First-principles data

cerium osmium silicide (Ce3OsSi) in Fmmm by DFT-r2SCAN => bulk modulus 84 GPa
vanadium ruthenium boride (V2RuB2) in P4/mbm by DFT-r2SCAN => bulk modulus 294 GPa
Fe3Co4Ge in P4/mmm by DFT-r2SCAN => bulk modulus 201 GPa
chromium iron arsenide (CrFeAs) in P-62m by DFT-r2SCAN => bulk modulus 79 GPa
nickel phosphide (NiP4) in P21/c by DFT-r2SCAN => bulk modulus 99 GPa
Mg5SeS4 in C2/m by DFT-r2SCAN => bulk modulus 76 GPa
calcium cadmium arsenide (CaCd2As2) in P-3m1 by r²SCAN+rVV10 => bulk modulus 58 GPa
GaAl3As4 in P-43m by DFT-r2SCAN => bulk modulus 75 GPa
AgIn2AsSe2 in Cm by r²SCAN+rVV10 => bulk modulus 55 GPa
Rb2LiFeF6 in Fm-3m by r²SCAN+U => bulk modulus 50 GPa
europium indium oxide (Eu3InO) in Pm-3m by DFT-r2SCAN => bulk modulus 50 GPa
K3FeAs2O6 in P-3m1 by r²SCAN+U => bulk modulus 57 GPa
titanium nitride (Ti8N5) in R-3m by DFT-r2SCAN => bulk modulus 212 GPa
FeB-type LaSi in Pnma by DFT-r2SCAN => bulk modulus 70 GPa
Cs3NbCl8 in P63mc by r²SCAN+rVV10 => bulk modulus 14 GPa
scandium telluride (ScTe) in P63/mmc by DFT-r2SCAN => bulk modulus 69 GPa